Computed values

At the PBEsol level, PdPt3Ag4 in C222, No. 21 shows a mean density of states in a window of roughly ±0.4 eV centred on E_F of 0.814 states/eV per atom, a modulus of rigidity (Hill average) of 55.54 GPa, a VRH-averaged elastic modulus E of 151.3 GPa, a maximum phonon frequency at Γ (simulation cell) of 204.1 cm-1, an energy of mixing ΔE_mix (reference states: PdAg and PtAg, both in space group I41/amd) of -3.925 meV atom⁻¹ and an isotropic Poisson ratio (VRH) of 0.363. According to HSE06, Be3Zn3Se5Te in P3m1 has a calculated lowest direct band-gap energy E_dir of 1.849 eV and an orientationally averaged effective hole mass (harmonic average) of 0.323 m0. According to PBEsol, FrCs3I4 in Cmmm has a formation energy of -1.68 eV per atom. According to r2SCAN+SOC, ZrNb2C2 in Immm, No. 71 has a mean density of states in a window of roughly ±0.2 eV centred on E_F of 0.297 states/eV per atom. According to TM, HfAg2 in P6/mmm, No. 191 (using the HfCu2 cell parameters) has a mean density of states in a window of roughly ±0.2 eV centred on E_F of 0.488 states/eV per atom and an average Fermi velocity of 5.453 10⁵ m/s. At the DD-r2SCANH level, Cs2Na2ZrS3Se in P1, No. 1 (using the Cs2Ag2ZrS3Se cell parameters) shows a calculated E_gap of 4.53 eV. According to PET-OMat-S (machine-learned potential), Hf5SnSe12 in F222, No. 22 has a modulus of rigidity (Hill average) of 20.75 GPa, a VRH-averaged elastic modulus E of 53.18 GPa, a maximum phonon frequency at Γ (simulation cell) of 230.6 cm-1, an isotropic Poisson ratio (VRH) of 0.281, a longitudinal wave speed c_L in a polycrystal of 3.166 km s⁻¹ and a transverse sound velocity v_t of the polycrystalline aggregate of 1.747 km s⁻¹. At the r2SCAN level, MgRh2CuB in P4/mmm, No. 123 shows a Drude plasma energy ħω_p averaged over directions of 2.281 eV, a ħω_p,ab of 2.315 eV, a bare c-axis plasma frequency ω_p,c of 2.210 eV, a mean ρ_0 × λ over crystal directions of 55.55 10⁻¹⁶ Ω m², an in-plane ρλ product of 57.96 10⁻¹⁶ Ω m² and a ρλ along the c-axis of 51.28 10⁻¹⁶ Ω m². According to HSE06, MgScCu in I4mm, No. 107 has a calculated E_gap of 0.00 eV. At the GFN1-xTB (tight binding) level, ordered Ga0.75Al0.25P0.25As0.75 in P3m1, No. 156 (remark: without LO-TO splitting) shows an ω_max(Γ) of 340 cm-1. According to r2SCAN, CaRuO4 in I41/a, No. 88 ((001) in-plane biaxial strain of -0.5%) has a lowest zone-center optical phonon frequency (negative if imaginary) of 59.50 cm-1. According to HSE06, BeCu2Cl4 in I-42m, No. 121 (P = 4 GPa) has a lowest zone-center optical phonon frequency (negative if imaginary) of 59.60 cm-1.